First-principles data

monoclinic HfO₅Cl₂ [#5], no spin by r2SCAN meta-GGA -> V/N 17.0 A^3/atom